Formula & System & Functional & Remark & ZPE correction to the forward barrier (H) [eV] & ZPE(TS) − ZPE(initial state), D isotope [eV] & ΔE_ZPE,rev (H) [eV] & ΔE_ZPE,rev (D) [eV] & Zero-point energy correction to the reaction energy, with hydrogen [eV] & Change in reaction energy due to zero-point energy, deuterated [eV] \\
\hline
intact Si–O bond near the interface between HfO2 and Si(001) & 0.4 Å into the Si from interface 1, the upper (001) face of Si against HfO2, total charge 0, reaction: among the atoms of Si-O + HF, a step that breaks Si-O, Hf-O, O-Hf, O-H, Hf-F, Hf-O, O-Hf, Hf-O and Hf-F and forms Si-F, O-H, O-Hf, O-Hf, Hf-O, Hf-O and O-Hf & r²SCAN & one path at one site in one model; a more direct path may be much lower; may include a change elsewhere in the stack; only H's modes are counted, with one too many at the saddle; not checked against measurements & -0.067 & -0.047 & -0.082 & -0.058 & 0.016 & 0.011 \\